DFT results

At the DFT-r2SCAN level, a V(N)⁰ center in Ce₃B₂N₄ (Immm) shows a total magnetic moment change ΔM upon vacancy formation of 0.43 μ_B.
According to DFT-r2SCAN, Zr₂NTe (P6₃/mmc) has a ρ of 7.59 g cm⁻³, an energy above the convex hull of competing phases of 180 meV/atom, a cohesive energy of 5.93 eV/atom and a Fermi-level density of states of 0.38 per eV per atom.
At the r2SCAN+rVV10 level, a neutral Cd vacancy in MgCdSn2P4 (I-4) (Cd-rich) shows a defect formation energy of 3.5 eV.
According to r2SCAN+U, Ba₇La₁₆Cu₄Pt₄VO₄₀ (C2) has a shear modulus of 49 GPa and a Young modulus of 130 GPa.
According to r2SCAN+D4, the (0001) surface of Ga2S3 (R-3m) has an IP of 6.9 eV.
At the DFT-PBEsol level, Zr4CN3 (R-3m) (compare: mixture) shows a V_0 (PBEsol) of 12.04 Å3/atom and an E_f (PBEsol) of -1.700 eV/atom.
At the r2SCAN+rVV10 level, Cu₂In₂SeS₃ (C2) shows a shear modulus of 26 GPa and a Young modulus of 69 GPa.
According to DFT-r2SCAN, a neutral N vacancy in Li2HfN2 (P-3m1) has a total magnetic moment change ΔM upon vacancy formation of 0.00 μ_B.
According to RPBE, the (11-20) surface of LiCu2Sn (P63/mmc) has an OH adsorption energy (RPBE) of -0.86 eV.
At the DFT-r2SCAN level, Li5Cu4P6 (Immm) shows a net magnetization of 0.0 μB/atom.
At the DFT-r2SCAN level, the (111) surface plane of Ta₈B₁₁ (tantalum boride) (Cmcm) shows a surface energy per unit area of 2.8 J/m^2.
According to DFT-r2SCAN, NaDyO₂ (sodium dysprosium oxide) (C2/c) has an enthalpy of formation of -3.1 eV/atom.
At the r2SCAN+rVV10 level, Cu4MnSe4 (I-42m) shows an enthalpy of formation of -0.3 eV/atom.
According to DFT-r2SCAN, Tc3Ni (Pm-3m) has a shear modulus of 137 GPa and a Young modulus of 358 GPa.
According to DFT-r2SCAN, ThNb2N4 (Cmcm) has an incompressibility of 255 GPa.
At the r2SCAN+rVV10 level, the (0001) surface plane of Bi₃AsTe₃ (R3m) shows a surface energy per unit area of 0.2 J/m^2.
According to r2SCAN+rVV10, NaBi₅Ta₄O₁₈ (sodium bismuth tantalum oxide) (Cm) has a shear modulus of 64 GPa and a Young modulus of 152 GPa.
According to DFT-r2SCAN, the (210) surface plane of BaAl₄Se₇ (barium aluminum selenide) (Pmn2₁) has a surface energy per unit area of 0.5 J/m^2.
At the r2SCAN+rVV10 level, Cd₃Pt(H₂PO₃)₈·4H₂O (P1) shows an incompressibility of 38 GPa.
According to DFT-HSE06, BaZnSiO₄ (P6₃) has an average volume per atom of 15 Å3/atom.
According to r2SCANh, TiSn15S32 (R-3m) has a theoretical band gap including spin-orbit coupling of 1.82 eV, a ρ of 4.23 g cm⁻³ and an energy above the convex hull of competing phases of 17 meV/atom.
According to HSE06, as a correction to r2SCAN+rVV10, the (100) surface plane of SiAs₄Se₈ (F4̄3m) has an ionisation potential at the HSE06 level of 5.27 eV and an electron affinity (EA) from the HSE06 hybrid functional of 4.23 eV.
According to DFT-HSE06, Pb3Sb2Te2S4 (R-3m) has a theoretical smallest direct band-gap energy E_g,dir of 0.61 eV.
At the DFT-r2SCAN level, Ti4Ga3C6 (P63/mmc) shows an average volume per atom of 11 Å3/atom.